Calculated properties

| Compound | Symmetry | Functional | Mean distance from the N site to its 6 nearest neighbours [Å] |
|---|---|---|---|
| Al2Ca6N | C2/m | GGA-PBEsol | 2.355 |